Calculated properties

We ran PBEsol on CuScS₂ (P3m1) (+1.6% [0001] uniaxial strain, lateral dimensions fixed) and found that its hole mass (harmonic mean over directions) is 0.414 m_e, its energy relative to the unstrained cell is 2.052 meV/atom and its uniaxial stress, positive in tension is 2.546 GPa.